First-principles data

According to DFT-HSE06, Zn_Ge in rutile GeO₂ (space group P4₂/mnm, #136) (charge -1, spin 1/2, about D2h symmetry, nucleus: O with 2 Ge at 1.84 to 1.87 Å and 1 Zn at 1.95 Å, 1.95 Å from the atom with the most spin, mean of 4 alike) has an isotropic ¹⁷O hyperfine coupling a of -37.1 MHz, an axial ¹⁷O hyperfine coupling b (A∥ = a + 2b) of -29.5 MHz, a quadrupole coupling eQVzz/h of ¹⁷O of 8.77 MHz, a field-gradient asymmetry η of 0.17, a net spin on the atom (in its Voronoi cell) of 0.174 electrons and a net s spin on the atom (in its PAW sphere) of 0.006 electrons. According to r2SCAN on HSE06 geometries, S on O's site next to a vacancy of O in monoclinic HfO2 (space group P21/c) (charge +1, spin 1/2, on the O site with 3 Hf at a mean 2.08 Å and the O site with 3 Hf at a mean 2.08 Å, about C1 symmetry, nucleus: O with 4 Hf at 2.10 to 2.29 Å, 2.15 Å from the atom with the most spin) (remark: in a test radical the isotropic part was over 25% off the all-electron value) has an isotropic ¹⁷O hyperfine coupling a of -10.9 MHz and an axial ¹⁷O hyperfine coupling b (A∥ = a + 2b) of -4.25 MHz. According to r2SCAN on HSE06 geometries, Tc_Al in α-Al₂O₃ (space group R-3c, #167) (charge +2, spin 1, about C1 symmetry, nucleus: O with 1 Tc at 1.85 Å and 3 Al at 1.90 to 2.12 Å, 1.85 Å from the atom with the most spin) (remark: in a test radical the isotropic part was over 25% off the all-electron value) has an isotropic ¹⁷O hyperfine coupling a of -3.16 MHz and an axial ¹⁷O hyperfine coupling b (A∥ = a + 2b) of -7.01 MHz. According to DD-PBE0 on HSE06 geometries, Zn_Zr in monoclinic ZrO₂ (space group P2₁/c, #14) (charge -1, spin 1/2, about C1 symmetry, nucleus: O with 1 Zn at 2.00 Å and 2 Zr at 2.02 to 2.08 Å, 2.72 Å from the atom with the most spin) (remark: this charge is never the stable one) has an isotropic ¹⁷O hyperfine coupling a of -9.29 MHz, an axial ¹⁷O hyperfine coupling b (A∥ = a + 2b) of -6.22 MHz, a quadrupole coupling eQVzz/h of ¹⁷O of -1.86 MHz and a net spin on the atom (in its Voronoi cell) of 0.035 electrons. At the DFT-HSE06 level, the Mg_Hf–N_O center in HfZrO₄ (space group Pc, #7) (polar orthorhombic phase, Hf and Zr in alternate (001) planes, charge +2, spin 1/2, on the O site with 2 Hf and 1 Zr at a mean 2.11 Å, about C1 symmetry, nucleus: O with 1 N at 1.36 Å, 2 Zr at 2.25 to 2.40 Å and 1 Mg at 2.33 Å, 1.36 Å from the atom with the most spin) shows an isotropic ¹⁷O hyperfine coupling a of -17.8 MHz, an axial ¹⁷O hyperfine coupling b (A∥ = a + 2b) of -24.2 MHz, a quadrupole coupling eQVzz/h of ¹⁷O of -12.7 MHz, a field-gradient asymmetry η of 0.44, a net spin on the atom (in its Voronoi cell) of 0.127 electrons and a net s spin on the atom (in its PAW sphere) of 0.003 electrons. According to PBEsol on HSE06 geometries, the Zr_Si–Naᵢ center in α-quartz SiO₂ (charge 0, spin 1/2, about C1 symmetry, nucleus: O with 1 Si at 1.58 Å, 1 Zr at 2.06 Å and 1 Na at 2.14 Å, 2.06 Å from the atom with the most spin) (remark: this charge is never the stable one) has an isotropic ¹⁷O hyperfine coupling a of -18.6 MHz, an axial ¹⁷O hyperfine coupling b (A∥ = a + 2b) of -2.71 MHz, a quadrupole coupling eQVzz/h of ¹⁷O of -3.31 MHz and a net spin on the atom (in its Voronoi cell) of 0.047 electrons.